Computed values

r2SCAN run on CuZr6O [P-1] (remark: metallic, and in good metals electrons carry most of the heat) finished: bulk over shear modulus = 2.12, longitudinal sound speed = 5.26 km/s, transverse sound speed = 2.83 km/s, mean sound speed = 3.16 km/s, Debye temperature = 351 K, minimum lattice thermal conductivity = 0.85 W/(m K)